Computed values

## Ag2BaSe2 (P-3m1)
DFT (PBE) results
ΔH_f: -0.88 eV per atom

## Zr2Ba3Te7 (I4/mmm)
DFT (PBE) results
remark: doubtful: it includes the strain energy of another functional's geometry
ΔH_f: -1.21 eV per atom

## ordered In0.5Ga0.5AlSe3 (R3)
DFT (PBEsol) results
ΔH_f: -0.61 eV per atom

## Al3Ga2ScN6 (P3m1)
DFT (r2SCAN) results
ΔH_f: -1.30 eV per atom

## ordered InP0.25As0.25Sb0.5 (R3m)
DFT (LDA) results
remark: doubtful: it includes the strain energy of another functional's geometry
ΔH_f: -0.10 eV per atom

## ZrSb2O (Cmmm)
DFT (PBEsol) results
ΔH_f: -0.74 eV per atom

## ordered Zn0.5Hg0.5Se0.25Te0.75 (Cm)
PET-OMAD-S (machine-learned potential) results
ΔH_f: -0.27 eV per atom

## Nb4CN3 (P3m1), P3m1 order with 12% unlike pairs
DFT (r2SCAN) results
ΔH_f: -0.99 eV per atom